Computed values

Pca2₁ ZrO$_2$ with Gd on 6.25% and Nb on 6.25% of the cation sites, stress-free, one quasi-random Zr28Gd2Nb2O64 cell, single domain, axis 1 the long one and 3 along the polarization as counted from fluorite by HSE06 (remark: not checked against measurements) -> elastic constant C11 318 GPa, elastic constant C22 388 GPa, elastic constant C33 382 GPa, elastic constant C23 126 GPa, elastic constant C13 92 GPa, elastic constant C12 121 GPa
Pca2₁ HfO$_2$ with 6.25% Ce on the cation sites, (001) film at +2% biaxial strain, one quasi-random Hf30Ce2O64 cell, single domain, axis 1 the long one and 3 along the polarization as counted from fluorite by LDA (remark: not checked against measurements) -> elastic constant C11 319 GPa, elastic constant C22 385 GPa, elastic constant C33 356 GPa, elastic constant C23 122 GPa, elastic constant C13 101 GPa, elastic constant C12 112 GPa
polar o-Hf$_{0.5}$Zr$_{0.5}$O$_2$ with 6.25% of the cations replaced by Gd and 1.56% of the O sites left vacant as compensation, (111) film at -1% biaxial strain, one quasi-random Hf15Zr15Gd2O63 cell, single domain, axis 1 the long one and 3 along the polarization as counted from fluorite by r2SCAN (remark: not checked against measurements) -> elastic constant C11 376 GPa, elastic constant C22 389 GPa, elastic constant C33 385 GPa, elastic constant C23 131 GPa, elastic constant C13 121 GPa, elastic constant C12 153 GPa
wurtzite Al$_{0.67}$Sc$_{0.33}$N co-doped with Zn (2.08% of cation sites) and Hf (2.08% of cation sites), stress-free, one quasi-random Al30Sc16HfZnN48 cell, single domain by HSE06 (remark: not checked against measurements) -> elastic constant C11 309 GPa, elastic constant C12 150 GPa, elastic constant C13 134 GPa, elastic constant C33 200 GPa, elastic constant C44 103 GPa
polar orthorhombic (Pca21) ZrO2 with Ce on 25% of the cation sites, stress-free, one quasi-random Zr24Ce8O64 cell, single domain, axis 1 the long one and 3 along the polarization as counted from fluorite by HSE06 (remark: not checked against measurements; the polar phase is strongly distorted) -> elastic constant C11 290 GPa, elastic constant C22 399 GPa, elastic constant C33 401 GPa, elastic constant C23 146 GPa, elastic constant C13 104 GPa, elastic constant C12 123 GPa
wurtzite Ga0.75Sc0.25N with Lu on 4.17% of the cation sites, stress-free, one quasi-random Ga34Sc12Lu2N48 cell, single domain by r2SCAN (remark: not checked against measurements) -> elastic constant C11 288 GPa, elastic constant C12 137 GPa, elastic constant C13 118 GPa, elastic constant C33 250 GPa, elastic constant C44 78 GPa
wurtzite GaN with Ca on 16.7% of the cation sites and Ti on 16.7% of the cation sites, stress-free, one quasi-random Ga32Ca8Ti8N48 cell, single domain by HSE06 (remark: not checked against measurements) -> elastic constant C11 266 GPa, elastic constant C12 125 GPa, elastic constant C13 106 GPa, elastic constant C33 243 GPa, elastic constant C44 72 GPa
wurtzite GaN co-doped with Zn (16.7% of cation sites) and Zr (16.7% of cation sites), stress-free, one quasi-random Ga32Zn8Zr8N48 cell, single domain by r²SCAN+rVV10 (remark: not checked against measurements) -> elastic constant C11 292 GPa, elastic constant C12 138 GPa, elastic constant C13 116 GPa, elastic constant C33 269 GPa, elastic constant C44 76 GPa
wurtzite-structure Al$_{0.75}$Sc$_{0.25}$N with 8.33% of its cation sites occupied by Ga, (0001) film at -2% biaxial strain, one quasi-random Al32Sc12Ga4N48 cell, single domain by r²SCAN+rVV10 (remark: not checked against measurements) -> elastic constant C11 351 GPa, elastic constant C12 167 GPa, elastic constant C13 133 GPa, elastic constant C33 308 GPa, elastic constant C44 90 GPa
wurtzite AlN co-doped with Mg (16.7% of cation sites) and Hf (16.7% of cation sites), (0001) film at -2% biaxial strain, one quasi-random Al32Mg8Hf8N48 cell, single domain by LDA (remark: not checked against measurements) -> elastic constant C11 324 GPa, elastic constant C12 158 GPa, elastic constant C13 128 GPa, elastic constant C33 272 GPa, elastic constant C44 82 GPa
wurtzite GaN with Ca on 16.7% of the cation sites and Ti on 16.7% of the cation sites, (0001) film at +2% biaxial strain, one quasi-random Ga32Ca8Ti8N48 cell, single domain by PBEsol (remark: not checked against measurements) -> elastic constant C11 230 GPa, elastic constant C12 105 GPa, elastic constant C13 96 GPa, elastic constant C33 199 GPa, elastic constant C44 71 GPa
polar orthorhombic (Pca21) ZrO2 with Ti on 12.5% of the cation sites, (001) film at 0% biaxial strain, one quasi-random Zr28Ti4O64 cell, single domain, axis 1 the long one and 3 along the polarization as counted from fluorite by r2SCAN (remark: not checked against measurements) -> elastic constant C11 234 GPa, elastic constant C22 360 GPa, elastic constant C33 364 GPa, elastic constant C23 111 GPa, elastic constant C13 55 GPa, elastic constant C12 81 GPa